## interfacial Ti in the Cu(111)/N-TiN(111) coincidence interface (N-terminated TiN), energetically preferred site, 0.66 nm² of interface per solute atom, 4:3 surface cells matched at 30°, mismatch strain of -2.4% and -2.4% taken up by TiN
DFT (r2SCAN) results
remark: an idealized interface, with no sites tried inside the TiN; the two sides sheared, so it depends on the coverage
smallest Ti-N spacing around the Ti solute: 1.93 Å
smallest Ti-Cu spacing around the Ti solute: 2.54 Å
Q_Bader(Ti solute): 1.73 e
Voronoi atomic volume of segregated Ti: 10.7 Å³